First-principles data

With RPBE-D3//r2SCAN+rVV10, we obtain for atomic O adsorbate on non-crystalline SiO₂ with 4.1 OH per nm² (coverage of 0.69 nm⁻²) (remark: the same calculation in r2SCAN+rVV10 missed its lab check; distant slab atoms move, so it may depend on the cell's size; one small patch, and a learned potential made the glass; the surface is metastable, as it has a lower form; a bond of the surface opens) an E_ads (negative for stable adsorption) of -1.88 eV and an E_ad referenced to 0.5 O₂ of 1.02 eV.